With DFT-r2SCAN, we obtain for the Σ85 (760)[001] symmetric tilt grain boundary in fcc Rh (remark: a lower structure may exist; may depend on the cell's size) a shortest Rh-Rh distance of 2.42 Å.